Simulation summary

cubic BeTe [F-43m, No. 216] was studied in HSE06+D3, where its calculated bandgap equals 2.5 eV. Experimentally, it has a band gap of 2.8 eV (zinc blende, 300 K, indirect, optical reflection).
alpha-TeO2 (single point on the r2SCAN geometry) was studied in G₀W₀@PBE, where its calculated bandgap equals 4.4 eV. Experiment gives TeO2 (P41212) an optical gap of 3.5 eV.
B1 AgBr (single point on the r2SCAN geometry) was studied in r2SCAN's gap plus its shift to 300 K, by r2SCAN's harmonic phonons, and in part a learned potential's expansion of a structure that it relaxed and DFT didn't, where its calculated bandgap equals 1.1 eV. In the lab, it shows a band gap of 2.68 eV.
cubic Ba2ZnWO6 [Fm-3m, No. 225] (single point on the r2SCAN geometry) was studied in PBEsol with its own U and V, where its calculated bandgap equals 3.8 eV.